Computed values

Crystal; Space group; Functional; Remark; Magnetic moment per atom [Bohr magnetons per atom]; experimental value
Li3Ca9Nd3Mg34Zn9; R3m, rhombohedral; r2SCAN meta-GGA; "4f moments left out; the magnetic order is undecided"; 0.01; -
CsNa2TlSiO4; Ima2, orthorhombic; r2SCAN+rVV10; -; 0.00; -
Gd3BiO6; R-3, rhombohedral; r2SCAN meta-GGA; -; 0.00; -
Tl2Si2O5; Fm-3m, cubic; HSE06 hybrid DFT; -; 0.00; -
CrTa6O16; Pm, monoclinic; r2SCAN meta-GGA; -; 0.00; -
L12 Fe3Pt; -; r2SCAN meta-GGA; -; 2.35; saturation moment per atom 2.24 μB (Cu3Au type, 0 K, ordered state)
AlSi3C3N; P3m1, trigonal; r2SCAN meta-GGA; -; 0.00; -
Na2CuSb; Cmcm, orthorhombic; r2SCAN+rVV10; -; 0.00; -
Li31Zr16N31; Cm; r2SCAN meta-GGA; -; 0.00; -
Ta2NbW2Re4; I4/mmm, tetragonal; r2SCAN meta-GGA; -; 0.00; -
La5Nb2O12; C2/m, monoclinic; r2SCAN meta-GGA; -; 0.00; -
Zr7VFeNi7As8; Pm, monoclinic; r2SCAN meta-GGA; -; 0.00; -